Computed values

HfTiSi2 (Pmc21), 1 + 1 superlattice; r2SCAN meta-GGA; mean separation ⟨d⟩ between hafnium and its 7 closest neighbors: 2.695 Å